Formula, Symmetry, System, Theory, Result
Nb3TaGa4O16, C2, -1.2% uniaxial strain along [001], DFT-HSE06, cell parameter a 9.167 angstrom; b-axis lattice constant 11.18 angstrom; c-axis lattice parameter 6.646 angstrom; mass per unit volume 6.544 g/cc; mean nearest-neighbor separation 1.911 angstrom; minimum first-shell distance around Nb 1.879 angstrom
COSe, R3m, at 4 GPa, HSE06+D3, cell parameter a 5.766 angstrom; c-axis lattice parameter 5.715 angstrom; mass per unit volume 3.239 g/cc; mean nearest-neighbor separation 1.337 angstrom; minimum first-shell distance around C 1.159 angstrom; longest C bond length in the first coordination shell 1.159 angstrom